With PET-MAD-S 1.6 (machine-learned potential), we obtain for ZnGePAs in Cc a compression modulus of 70 GPa. Calculations on tetragonal MnIr4 in I4/m, no. 87 with PBEsol (remark: not the ground state) yield a compression modulus of 306 GPa. Calculations on tetragonal La2YNi2B2N3 in I4/mmm, no. 139 with PBEsol yield a compression modulus of 168 GPa. Calculations on tetragonal MgHf4In5 in P4/mmm, no. 123 with PET-OMAD-S (machine-learned potential) (remark: doubtful: the cell is unstable against strain in DFT) yield a compression modulus of 82 GPa. With PET-OMAD-S (machine-learned potential), we obtain for orthorhombic ZrRh8Sb2 in Immm, no. 71 a compression modulus of 189 GPa. Calculations on tetragonal Hf2CrN3 in I4/mmm, no. 139 with PBEsol yield a compression modulus of 248 GPa. Calculations on monoclinic nickel metasilicate in C2/c, no. 15 with PET-OMat-S (machine-learned potential) yield a compression modulus of 109 GPa. With PET-MAD-S 1.6 (machine-learned potential), we obtain for MgCdZn2Te4 in P3m1 a compression modulus of 41 GPa. Calculations on hexagonal Zr3Rh2PdAl3 in P-62m, no. 189 with HSE06 yield a compression modulus of 156 GPa. Calculations on orthorhombic BaZnSe2 in Pnma, no. 62 with PET-MAD-S 1.6 (machine-learned potential) yield a compression modulus of 39 GPa. With MACE-MPA-0 (machine-learned potential), we obtain for monoclinic KRbSn2S2O in C2/m, no. 12 (remark: doubtful: it relaxed to a cell whose proportions differ from the given one's by over 8%) a compression modulus of 20 GPa. Calculations on tetragonal CaY2InN in P4/mmm, no. 123 with PET-OMAD-S (machine-learned potential) yield a compression modulus of 78 GPa. Calculations on monoclinic Cd4ZnSTe2Se2 in C2, no. 5 with PET-MAD-S 1.6 (machine-learned potential) yield a compression modulus of 47 GPa. Calculations on monoclinic CdHgZn2TeSe3 in Pm, no. 6 with GAM yield a compression modulus of 36 GPa. With PET-OMat-S (machine-learned potential), we obtain for monoclinic Ti2NbCo4Ag in P2/m, no. 10 a compression modulus of 167 GPa. With PBEsol, we obtain for tetragonal Mg5Pd in P4/mmm, no. 123 a compression modulus of 47 GPa. With PET-MAD-S 1.6 (machine-learned potential), we obtain for tetragonal Zr4PdAu in P4/mmm, no. 123 a compression modulus of 103 GPa. With r2SCAN+D3(BJ), we obtain for monoclinic Zr2TaSe4STe in Cm, no. 8 a compression modulus of 33 GPa. Calculations on NaNi2In2 in P-1 with PET-OMat-S (machine-learned potential) yield a compression modulus of 51 GPa. Calculations on tetragonal CaAl2Te4 in P4/nbm, no. 125 with PET-OMat-S (machine-learned potential) yield a compression modulus of 25 GPa. With PBEsol, we obtain for WMn2 in P63/mmc a compression modulus of 329 GPa. Calculations on orthorhombic Sc2IrCoGa4 in Amm2, no. 38 with PET-OMat-S (machine-learned potential) yield a compression modulus of 111 GPa. With r²SCAN, we obtain for triclinic KSO4 in P-1, no. 2 a compression modulus of 23 GPa. Calculations on cubic HfPdAgAl in F-43m, no. 216 with PBEsol yield a compression modulus of 153 GPa. With PET-OMAD-S (machine-learned potential), we obtain for La4Y2SbP3 in Amm2 a compression modulus of 66 GPa. With PET-OMat-S (machine-learned potential), we obtain for monoclinic Fe2Pt3Ni4 in C2/m, no. 12 a compression modulus of 124 GPa. Calculations on trigonal LiAg3Lu4Te8 in P-3m1, no. 164 with PET-MAD-S 1.6 (machine-learned potential) yield a compression modulus of 48 GPa. With PET-MAD-S 1.6 (machine-learned potential), we obtain for tetragonal CaLa4Ag5 in P4/mmm, no. 123 a compression modulus of 47 GPa. With SevenNet-l3i5 (machine-learned potential), we obtain for orthorhombic CsRbBr2F2 in Cmcm, no. 63 a compression modulus of 15 GPa. Calculations on monoclinic Lu3ScC2F4 in Cm, no. 8 with PBEsol yield a compression modulus of 99 GPa. With LDA, we obtain for monoclinic Li4Ba2SrCaBi4 in C2/m, no. 12 a compression modulus of 36 GPa. With PBEsol, we obtain for V4Pd in Fmmm a compression modulus of 205 GPa.